DFT results

K₃ZnF₆ (P1̄), -1.5% equibiaxial strain in (001) by HSE06 (remark: doubtful: a missing or small moment may come from starting with too little spin, or none) → calculated bandgap 0.00 eV
1T-niobium diselenide, uniaxial strain ε = +1.5% along [11̄00] by LDA → density of states within about 0.2 eV of the Fermi energy 0.539 states/eV per atom, mean Fermi velocity ⟨vF⟩ 5.156 10⁵ m/s, E_strained − E_unstrained 1.792 meV atom⁻¹, tension-positive uniaxial stress 1.933 GPa